DFT results

1. Au<sub>2</sub>Ni in C2/m, pressure: 16 GPa: DFT-HSE06 (remark: doubtful: the cell isn't fully relaxed) DOS within ~0.2 eV of E<sub>F</sub> 0.243 states/eV per atom, electron spin polarization in an energy window around E<sub>F</sub> -15.74 %, largest local magnetic moment (spin contribution) 0.956 Bohr magnetons
2. GaPd<sub>5</sub>Zr in P4/mmm, -2% axial strain in the [001] direction: DFT-PBEsol DOS within ~0.2 eV of E<sub>F</sub> 0.170 states/eV per atom, σ<sub>uniaxial</sub> (tensile > 0) -2.749 GPa
3. NiMg<sub>2</sub> in Fm-3m: DFT-r2SCAN DOS within ~0.2 eV of E<sub>F</sub> 0.374 states/eV per atom, Fermi-surface average of v<sub>F</sub> 7.938 10⁵ m/s
4. VWZn in P3m1: DFT-PBEsol DOS within ~0.2 eV of E<sub>F</sub> 0.744 states/eV per atom, Fermi-surface average of v<sub>F</sub> 3.073 10⁵ m/s
5. Sc<sub>2</sub>SbS in R-3m: DFT-HSE06 DOS within ~0.2 eV of E<sub>F</sub> 0.366 states/eV per atom, Fermi-surface average of v<sub>F</sub> 5.878 10⁵ m/s
6. Pt<sub>2</sub>NbSe<sub>4</sub>Te<sub>2</sub> in Cm: r²SCAN+rVV10 (remark: doubtful: the average over energy may be far from the value at the Fermi level itself, and can even change the other way) DOS within ~0.2 eV of E<sub>F</sub> 0.466 states/eV per atom
7. URuGa in P-62m, +2.25% uniaxial strain along [0001]: PBEsol+SOC DOS within ~0.2 eV of E<sub>F</sub> 1.842 states/eV per atom, largest local magnetic moment (spin contribution) 1.176 Bohr magnetons, maximum absolute site-resolved orbital moment m<sub>orb</sub> 1.281 Bohr magnetons
8. Ni<sub>2</sub>Ir<sub>3</sub>Fe in Cmmm: DFT (LDA) DOS within ~0.2 eV of E<sub>F</sub> 1.218 states/eV per atom, electron spin polarization in an energy window around E<sub>F</sub> 0.84 %, largest local magnetic moment (spin contribution) 2.312 Bohr magnetons